Within rev-vdW-DF2, a neutral Ru-on-Zr antisite (site 3 of 3) in Zr5Ru6Al in Immm (24-atom cell) is found to have a density of electronic states g(E) within roughly 0.4 eV on either side of the Fermi level of 0.535 states/eV per atom.
A neutral magnesium antisite on the palladium site (site 1 of 4) in intermetallic Mg2Pd9Au in P4/mmm, No. 123 (24-atom cell) was studied in r²SCAN, where its density of electronic states g(E) within roughly 0.4 eV on either side of the Fermi level equals 0.719 states/eV per atom.
Within MS0, intermetallic Ag2Al in P2/m, No. 10 (remark: doubtful: it relaxed to a cell whose proportions differ from the given one's by over 8%) is found to have a density of electronic states g(E) within roughly 0.4 eV on either side of the Fermi level of 0.197 states/eV per atom.
Tin substituting for bismuth in Y2BiO2 (yttrium bismuth oxide) in I4/mmm, No. 139 (1 in 5) was studied in vdW-DF3-opt2, where its density of electronic states g(E) within roughly 0.4 eV on either side of the Fermi level equals 0.158 states/eV per atom.
Hafnium substituting for zirconium (site 1 of 2) in Zr3N2 (zirconium nitride) in C2/m, No. 12 (1 in 21) was studied in LDA, where its density of electronic states g(E) within roughly 0.4 eV on either side of the Fermi level equals 0.444 states/eV per atom.
Within GGA-PBEsol, tin substituting for indium (next to 2 In and 10 Sr) in Sr7In3O2 (strontium indium oxide) in P2/m, No. 10 (1 in 6) is found to have a density of electronic states g(E) within roughly 0.4 eV on either side of the Fermi level of 0.381 states/eV per atom.
SrNiSi2 (strontium nickel silicide) in P21/m, No. 11 was studied in r²SCAN, where its density of electronic states g(E) within roughly 0.4 eV on either side of the Fermi level equals 0.428 states/eV per atom.
intermetallic Sc5Co2Ag in Fmmm, No. 69 was studied in r²SCAN, where its density of electronic states g(E) within roughly 0.4 eV on either side of the Fermi level equals 0.947 states/eV per atom.
Molybdenum substituting for indium in B1 indium(III) arsenide (1 in 16) was studied in TM (remark: doubtful), where its density of electronic states g(E) within roughly 0.4 eV on either side of the Fermi level equals 0.454 states/eV per atom.
Within r2SCAN-L, titanium substituting for vanadium (site 1 of 3) in intermetallic V3Cr4 in R3m, No. 160 (1 in 12) is found to have a density of electronic states g(E) within roughly 0.4 eV on either side of the Fermi level of 0.942 states/eV per atom.
Within BEEF-vdW, a neutral vacant rhodium site in intermetallic YScRhPt in P4mm, No. 99 (32-atom cell) is found to have a density of electronic states g(E) within roughly 0.4 eV on either side of the Fermi level of 0.570 states/eV per atom.
Within HSE, A15 triniobium germanide is found to have a density of electronic states g(E) within roughly 0.4 eV on either side of the Fermi level of 0.826 states/eV per atom.